Calculated properties

compound	space group	functional	near-Fermi-level density of states (DOS, window half-width ≈ 0.4 eV) [states/eV per atom]	spin polarization P close to the Fermi level [%]	largest on-site spin moment [μ_B]
FePtPdNi5	P4/mmm	r2SCAN	0.887	-59.69	3.195